compound; space group; case; functional; field gradient Vzz at Ga [10²¹ V/m²]; asymmetry η of the gradient at Ga; quadrupole coupling of ⁶⁹Ga [MHz]; quadrupole resonance frequency of ⁶⁹Ga [MHz]
Sr2CoGa2O7; P-421m; element: Ga; r2SCAN meta-GGA; -9.82; 0.39; 40.58; 20.81